{"formula": "F-containing a-SiO2 after O → 2 F exchange at 0.7 O/nm² (rearranged structure)", "case": "reaction O(surface) + 2 HF(g) → 2 F(surface) + H2O(g), in-plane supercell area: 1.45 nm2", "xc": "r²SCAN+rVV10", "remark": "not checked against measurements; one patch of a glass that a learned potential made", "avg. reaction energy, zero to current coverage [eV]": -1.36}
{"formula": "amorphous Ga-Zn-O with Ga:Zn = 1:5", "case": "Zn atom (bonded to 5 O at 2.03 to 2.09 Å), non-defective cell, melt-quench realization 2", "xc": "HSE06 on r²SCAN geometries", "remark": "such values missed their lab check; a learned potential made the glass; the sign means little, as η is near 1", "⁶⁷Zn C_Q [MHz]": 10.9}
{"formula": "H-terminated Si(100)-(2×1), one H per surface dimer atom", "case": "reaction Si-H* + HfCpCl3 → Si-Cl* + HfH(C5H5)Cl2 (HfCpCl3 = trichloro(cyclopentadienyl)hafnium), 1.18 nm² periodic slab model", "xc": "r²SCAN+rVV10", "Si–Cl separation at the saddle point for the bond that forms [Å]": 2.21, "Hf–H separation at the saddle point for the bond that forms [Å]": 1.92, "dTS(Si–H) of the bond cleaved in the reaction [Å]": 2.00, "dTS(Hf–Cl) of the bond cleaved in the reaction [Å]": 2.67, "lower bound for the imaginary normal-mode frequency of the first-order saddle point [1/cm]": 43, "zero-point energy correction to the transition-state energy relative to the separated reactants [eV]": -0.01}
{"formula": "gas-phase dissociative ionization e⁻ + Ge(allyl)Cl3 → Ge(allyl)Cl2⁺ + Cl + 2 e⁻", "xc": "PBE0-D3(BJ)//ωB97X-D3(BJ)", "remark": "not checked against measurements", "thermodynamic threshold (T = 0 K) [eV]": 11.42}
{"formula": "H_i close to the Si(001)–Si3N4 boundary", "case": "0.5 Å into Si, measured from interface 1, 1 N bonds (q = +1), 1 Si bonds (q = -1)", "xc": "TASK", "remark": "one site in one model; its depth differs with its charge; the same calculation in HSE06 missed its lab check", "ε(+1/-1) − E_VBM, Si [eV]": 0.54}
{"formula": "InGaZnO4:La (R3m, 25% substitution on the Zn site, [La] = 3.1×10²¹ cm⁻³)", "case": "periodically doped crystal, Ga and Zn segregated by layer, neutral dopants, cell held at the pristine r2SCAN size and shape, no spin-orbit interaction", "xc": "r2SCAN", "remark": "not checked against measurements", "EF − E_CBM of the pure host at equal electron concentration with a homogeneous compensating background charge [eV]": 1.997}
{"formula": "reaction Ti(N(CH3)2)3(Cp)* + H* → Ti(N(CH3)2)3* + CpH* on Al-terminated γ-TiAl(110)", "xc": "RPBE//rev-vdW-DF2", "remark": "may include the slab's own magnetism; the program warned about an electronic state; only an estimate, as no saddle converged", "activation barrier with respect to the separately adsorbed reactants [eV]": 2.36}
{"formula": "gas-phase ion-pair formation e⁻ + PhEt → CH2Ph⁺ + CH3⁻ + e⁻", "case": "parent molecule: ethylbenzene", "xc": "CCSD(T)//ωB97X-D3(BJ)", "remark": "not checked against measurements", "thermodynamic threshold (T = 0 K) [eV]": 10.47}
{"formula": "dissociation of adsorbed Ru(CH2CHCHCH) into Ru* and CH2CHCHCH* on Ru(10-11)", "xc": "rev-vdW-DF2", "remark": "this method puts whole depositions too far uphill", "reaction energy with each species adsorbed separately [eV]": -0.13}
{"formula": "fluorinated (-111) facet of m-HfO2 carrying 18.3 F per square nanometre", "case": "reaction HfBr* + 3 F* → Hf vacancy + HfF3Br(g) at a top Hf atom (originally bonded to already come out onto the surface, 6.3 Å from its site, and has 6 F), after surface restructuring, in a cell of 1.31 nm²", "xc": "HSE06-D3(BJ)//r²SCAN+rVV10", "remark": "not checked against measurements; the surface has many rebuilt forms, and lower ones may exist; the surface is metastable, as it has a lower form", "energy change on desorption of the etch product [eV]": 2.86}
{"formula": "gaseous AsFCl⁻", "case": "singlet, anion of: chlorofluoroarsenic", "xc": "PBE0-D3(BJ)//ωB97X-D3(BJ)", "triplet energy relative to the singlet (without ZPE) [eV]": 0.05}
{"formula": "reaction MoH(Cp)* → Mo(Cp)* + H* on Mo(111)", "xc": "harmonic transition-state theory on optB88-vdW//rev-vdW-DF2", "remark": "the same calculation in rev-vdW-DF2 missed its lab check on barriers", "200 °C forward rate constant, log10(k/s⁻¹)": 12.0, "300 °C forward rate constant, log10(k/s⁻¹)": 12.2, "400 °C forward rate constant, log10(k/s⁻¹)": 12.4, "300 °C reverse rate constant per site at unit coverages, log10(k/s⁻¹)": 10.3}
{"formula": "electron-attachment-induced fragmentation of vapor-phase SnH3(NCO) into SnH2(NCO)⁻ and neutral H", "xc": "PBE0-D3(BJ)//ωB97X-D3(BJ)", "remark": "not checked against measurements", "thermodynamic threshold (T = 0 K) [eV]": 0.42}
{"formula": "aqueous-phase scission of the silicon–oxygen bond in Si(OH)F2-OSiH3 (a molecular model for SiO2) by NH3", "case": "associative attack at 1 molar etchant, with 3 more water molecules included explicitly", "xc": "ωB97M-V/C-PCM//B3LYP-D4", "remark": "this method missed its lab check", "G(INT3, adduct) − G(separated reactants) at 25 °C [kJ mol⁻¹]": 50.3, "fourth transition-state free energy with respect to infinitely separated reactants (silicon–oxygen bond cleavage, 25 °C) [kJ mol⁻¹]": 48.8, "ΔG of the product complex vs. separated reactants (25 °C) [kJ mol⁻¹]": 22.3}
{"formula": "cubic zinc-blende Al0.67Sc0.33N with 16.7% of the cations substituted by In", "case": "fully relaxed, single Al24Sc16In8N48 SQS", "xc": "r²SCAN+rVV10", "effective coordination number of aluminum": 4.0, "average bond length lav of Al [Å]": 1.919, "effective coordination number of scandium": 4.0, "average bond length lav of Sc [Å]": 2.077, "effective coordination number of indium": 4.0, "average bond length lav of In [Å]": 2.140}
{"formula": "the reaction IrCp(CO)2(g) + 5 O2(g) → Ir(s) + 5 CO2(g) + 2 CO(g) + 5/2 H2(g)", "xc": "optB88-vdW//rev-vdW-DF2", "remark": "this method missed its lab check, putting depositions too far uphill", "E_elec(products) − E_elec(reactants) [eV]": -19.35, "reaction free energy at 200 °C with each gas at 1 bar [eV]": -21.70, "reaction free energy at 300 °C with each gas at 1 bar [eV]": -22.11, "reaction free energy at 400 °C with each gas at 1 bar [eV]": -22.53}